DFT results

Within r2SCAN meta-GGA, MgSnF6 in R-3 (at 600 K) is found to have a frequency below which heat is carried (50%) of 69 cm-1 and a frequency below which heat is carried (90%) of 214 cm-1.